Relaxed structures from a DFT study of the gas-phase protolysis WOF4 + HBr → WOBrF3 + HF

They can include metastable forms and fragments. Learned potentials proposed many of the starting structures.

A free molecule (1 Br, 3 F, 1 O and 1 W atoms, singlet), relaxed in ωB97X-D3(BJ):
6
pbc="F F F"
W -0.048 0.085 0.044
Br 0.063 -2.006 -1.168
F 0.204 -0.894 1.597
F 0.495 0.931 -1.512
F 0.945 1.393 0.906
O -1.659 0.492 0.132

The products' complex (1 Br, 4 F, 1 H, 1 O and 1 W atoms, singlet), relaxed in ωB97X-D3(BJ):
8
pbc="F F F"
W -0.632 0.157 0.224
F -0.004 -0.877 1.626
F 1.828 0.169 -0.206
F -0.049 1.639 1.167
F -0.522 1.193 -1.308
O -2.274 0.114 0.483
Br -0.302 -1.815 -1.225
H 1.955 -0.58 -0.76
